Calculations on gaseous MoClBr⁺ (quartet, cation of: bromochloromolybdenum) with ωB97X-D3(BJ) yield a harmonic wave number ν̃ of vibration 1 of 3 in order of increasing energy of 74 1/cm, a harmonic wave number ν̃ of vibration 2 of 3 in order of increasing energy of 350 1/cm and a harmonic wave number ν̃ of vibration 3 of 3 in order of increasing energy of 494 1/cm.